DFT results

Task: estimate the DFT (r2SCAN) result for In7P4As3 (space group R3m) (R3m order with 14% unlike pairs).
Answer: calculated bandgap 0.44 eV